Computed values

Ga1 In1 Se3 (space group P21/m), freestanding sheet, 1-layer by GAM => harmonic average of the effective mass of holes over crystal directions 0.533 m_e
Ni5ZnAl2 (space group Cmmm), neutral Zn vacancy, 32-atom cell by DFT-LDA => density of states within about 0.4 eV of the Fermi energy 0.647 states/eV per atom
Bi2 Ir1 Sc4 (space group C2/c) by BEEF-vdW => density of states within about 0.4 eV of the Fermi energy 0.716 states/eV per atom
Ni3Cu4 (space group C2/m), (100) surface, 4.1 Å film by DFT (PBEsol) => density of states within about 0.2 eV of the Fermi energy 1.250 states/eV per atom, spin polarisation near the Fermi level -47.35 %, highest spin magnetic moment among all atomic sites 0.374 Bohr magnetons
Cd1 S5 Se1 Zn5 (space group P2) by r2SCAN meta-GGA => E_f -0.9 eV/atom
Au1 Pd8 (space group I4/mmm) by r2SCAN meta-GGA => unit-cell parameter a 8.337 Å, unit cell dimension c 3.938 Å
SnPt3S2Se6, neutral Se vacancy (site 2 of 6) in a sheet, 36-atom cell, from the pure elements by BEEF-vdW (remark: doubtful: it includes the strain energy of another functional's geometry) => E_form 1.5 eV
(100) Ir1 Se1 Sn1 surface (space group P21/c), d_slab = 11.8 Å by HSE06 hybrid DFT => ionization potential (IP) 4.3 eV
Al3 Pd2 Sc3 Si1 (space group P31m), neutral palladium-on-scandium antisite (PdSc), 54-atom supercell, elemental reference states by r²SCAN+D3(BJ)-ATM => E_form 0.8 eV
Al5 Pt11 (space group P2/m), neutral vacant platinum site (VPt) (site 1 of 7), supercell of 32 atoms by HSE06 hybrid DFT => density of states within about 0.4 eV of the Fermi energy 0.269 states/eV per atom
Nb2MoGa2 (space group P4/mbm), (101) surface, 7.8 Å film by HISS => density of states within about 0.2 eV of the Fermi energy 0.382 states/eV per atom
Br6 Ga2 Ra1 (space group R3), freestanding sheet, number of layers: 2 by HSE06+D3(BJ) (remark: doubtful) => E_vac − E_CBM 3.0 eV
(100) Fe1 Mn1 Sn4 surface (space group I422), d_slab = 12.9 Å by r2SCAN meta-GGA => calculated E_gap 0.0 eV
(001) rhodium diarsenide surface (space group P21/c), d_slab = 5.6 Å by DFT (PBEsol) => mean NN distance 2.362 Å, height difference between the highest and lowest nuclei in the film 3.390 Å, minimum distance between any two atoms 2.335 Å
ordered PbSe0.75Te0.25 (space group I4/mmm), neutral tellurium interstitial (Te_i), 32-atom supercell, elemental reference states by r2SCAN meta-GGA => E_form 2.2 eV
ZrCoZn (space group P-62m) by r2SCAN meta-GGA (remark: doubtful: the cells may be in different spin or electronic states, so their differences needn't come from the stated change) => bulk modulus 148 GPa
B2 TiRu (space group Pm-3m), Fe substituting for Ru, 1 in 16 by DFT (PBEsol) => density of states within about 0.4 eV of the Fermi energy 0.308 states/eV per atom
Rh5 Te8 (space group P-3m1), chlorine at the tellurium position (ClTe) (3-fold site), sublattice concentration 1/16 by r2SCAN meta-GGA => unit-cell parameter a 7.909 Å, unit cell dimension c 5.653 Å, ⟨dNN⟩ (dopant site, 3-fold coordination) 2.589 Å, relative change in volume per atom 0.051 %
Ag1 As1 Ca1 O4 (space group Cmcm) by optPBE-vdW => calculated width of the largest electronic gap close to EF 1.489 eV, calculated energy separation between the highest filled and lowest empty states 1.489 eV
Al2 As1 In1 Sb2 (space group Imm2), silicon at the aluminum position (SiAl), sublattice concentration 1/18 by r2SCAN meta-GGA => unit-cell parameter a 4.356 Å, length of lattice vector b 12.96 Å, unit cell dimension c 6.158 Å, ⟨dNN⟩ (dopant site, 4-fold coordination) 2.589 Å, relative change in volume per atom 0.196 %
Ti6RuFe (space group I4/mmm), (100) surface, 8.5 Å film by HSE06 hybrid DFT (remark: doubtful: it includes the strain energy of another functional's geometry) => specific surface energy 2.1 J m⁻²
(101) Cu1 O1 S1 Sc1 surface (space group P4/nmm), d_slab = 16.5 Å by r2SCAN meta-GGA => ionization potential (IP) 4.5 eV
ordered Mg0.5Zn0.5LaSn (space group Immm) by DFT (PBEsol) (remark: doubtful: it relaxed to a cell whose proportions differ from the given one's by over 8%) => density of states within about 0.4 eV of the Fermi energy 0.545 states/eV per atom, G_VRH 34.67 GPa, E_Hill 86.67 GPa, MgLaSn–ZnLaSn mixing energy (I4/mmm endmembers as reference) -0.167 meV atom⁻¹, Poisson's ratio (Hill) 0.250, longitudinal wave velocity of the polycrystalline aggregate 4.059 km/s
(100) orthorhombic tungsten diphosphide surface, d_slab = 7.9 Å by HSE06 hybrid DFT => density of states within about 0.2 eV of the Fermi energy 0.511 states/eV per atom